Computed values

Crystal; Space group; System; Theory; Result
tetragonal TiZnIn2; P4/mmm, No. 123; -; DFT (r2SCAN); "unit-cell edge length a 4.242 Å; length of lattice vector c 4.124 Å"
rocksalt plutonium antimonide; -; (0 0 1) facet, t_film = 6.1 Å; DFT (PBEsol); "density of states within about 0.2 eV of the Fermi energy 5.055 states/eV per atom; spin polarisation of the electronic states near the Fermi level 96.62 %; maximum local spin moment 4.949 μ_B"